According to PET-MAD-S 1.6 (machine-learned potential), Mg4Ta2Pd3Pt3 in P4/mmm, tetragonal (superlattice with a 1 + 1 repeat) has a bulk modulus of 123 GPa.
At the PBEsol level, La2NiCuAs2 in P-6m2, hexagonal shows a bulk modulus of 100 GPa.
At the PET-OMat-S (machine-learned potential) level, Cu2SnSTe2 in Imm2 shows a bulk modulus of 51 GPa.
According to PET-OMat-S (machine-learned potential), FePd5 in Cmmm, orthorhombic has a bulk modulus of 141 GPa.
At the MACE-MPA-0 (machine-learned potential) level, Ti4Ag in I4/mmm shows a bulk modulus of 122 GPa.
At the EAM (force field) level, Co2Cu2NiAg in Cm, monoclinic (superlattice with a 2 + 2 repeat) shows a bulk modulus of 126 GPa.
According to HSE06, fluorite-type SnO2 in Fm-3m, cubic has a bulk modulus of 239 GPa. In experiments on SnO2 (cassiterite (rutile structure), P42/mnm), the bulk modulus is 212.3 GPa (298 K, adiabatic).
At the PET-OMat-S (machine-learned potential) level, Rh2Cu3Ni3 in Pmmn, orthorhombic (superlattice with a 2 + 2 repeat) shows a bulk modulus of 180 GPa.
At the SevenNet-l3i5 (machine-learned potential) level, LaSmMn2Ga2 in P4mm, tetragonal (superlattice with a 1 + 1 repeat) shows a bulk modulus of 44 GPa.
At the PET-OMAD-S (machine-learned potential) level, Cu6InSn in P4/nmm, tetragonal (superlattice with a 2 + 2 repeat) shows a bulk modulus of 117 GPa.
According to vdW-DF2, BaSrPb4 in P2/m, monoclinic (superlattice with a 1 + 1 repeat) has a bulk modulus of 26 GPa.
At the PET-OMat-S (machine-learned potential) level, CsScCdS3 in Cmcm, orthorhombic shows a bulk modulus of 27 GPa.
At the PET-OMat-S (machine-learned potential) level, LaPdGaN in P4/nmm, tetragonal shows a bulk modulus of 106 GPa.
According to PBEsol, Pt2Al in I4/mmm has a bulk modulus of 228 GPa.
At the PET-OMat-S (machine-learned potential) level, Ni2ZrTi in P-1, triclinic (superlattice with a 4 + 4 repeat) shows a bulk modulus of 142 GPa.
According to SevenNet-0 (machine-learned potential), MoIrCo2 in Ama2, orthorhombic has a bulk modulus of 254 GPa.